Computed values

## Ge atom inserted into amorphous Ta₂O₅, in the +1 charge state, mean over the most stable site of each cell
r²SCAN results
remark: a learned potential made the glass; charge or spin leaves the guest in some cells
QB(Ge): 1.18 e
spin moment of the whole cell (N↑ − N↓): 1 μ_B

## Ge, Al_Ge–Liᵢ pair, experimental lattice constants, q = 0
r²SCAN results
mean Bader charge on 3 Ge atoms at 2.3 Å from the defect centre: -0.54 e
mean Bader charge on 3 Ge atoms at 3.2 Å from the defect centre: -0.14 e
q_Bader(Ge) for one atom 3.7 Å from the defect center: -0.53 e
mean Bader charge on 3 Ge atoms at 3.8 Å from the defect centre: -0.07 e
q_Bader(Ge) for one atom 4.2 Å from the defect center: 0.01 e
mean Bader charge on 3 Ge atoms at 5.0 Å from the defect centre: 0.01 e

## sapphire (Al₂O₃), Ge_Al–Hf_Al pair, charge 0, atom: Ge with 3 O at 1.87 Å, part of the defect
r²SCAN results
Ge Bader charge q (ground state): 1.45 e

## α-cristobalite SiO2(101) with 4.9 single silanols per nm², Ge atom (in GeH3O3; bonded to 2 H and O, and to O of the surface) of the adsorbed product of the step O-GeH3* + O3 → O-GeH2(OOOH)* (earlier: Ge2H6 binds at O-H and loses GeH3 as GeH4; GeH3 = germyl), coverage 0.61 per nm²
r2SCAN on r2SCAN+rVV10 geometries results
remark: the product may have lower forms
ground-state q_Bader(Ge): 1.86 e
final-state partial charge on Ge from Bader analysis, including the charge of the core hole: 2.04 e
adsorbate Bader electron gain in the core-hole state (overstates charge transfer): 0.21

## cubic Al₂Pt in #225, Ge_Pt defect
r²SCAN results
net Bader charge of germanium: -2.77 e
μ(Ge): 0 μ_B
V_rel: 2.7 Å³
minimum Ge-Al distance: 2.63 Å

## cubic CZr in #225, one excess Ge atom, occupying a C site after displacing its C atom
r²SCAN results
net Bader charge of germanium: -0.89 e
μ(Ge): 0 μ_B
V_rel: 20.0 Å³
minimum Ge-C distance: 2.12 Å
minimum Ge-Zr distance: 2.54 Å